compound & system & functional & lowest eigenvalue of the elastic dipole tensor in charge state 0 (positive for lattice expansion) [eV] & intermediate eigenvalue of the elastic dipole tensor in charge state 0 (positive for lattice expansion) [eV] & highest principal component of the elastic dipole tensor, P$_{max}$ (charge state 0, positive for expansion of the host) [eV] \\
\hline
germanium & As substitutional adjacent to a Bi substitutional, ground-state structure at each charge state q & HSE & 5.8 & 5.8 & 10.3 \\